formula & space group & system & method & mean distance to the nearest neighbour [Å] & distance between the film's outermost nuclei [Å] & shortest distance between two atoms [Å] \\
\hline
rhombohedral Ca4In3 & R-3 & (10-10) slab, 8.3 Å film & r²SCAN & 3.247 & 7.853 & 3.163 \\
tetragonal Nb6WPt & I4/mmm & (100) slab, 11.4 Å film & r²SCAN & 2.744 & 9.260 & 2.665 \\
YbAl2Si2 & P-3m1 & (11-20) surface, 12.4 Å film & r²SCAN & 2.566 & 10.64 & 2.446 \\
orthorhombic K2PdS2 & Immm & (100) slab, 5.4 Å film & r²SCAN & 2.624 & 4.156 & 2.226 \\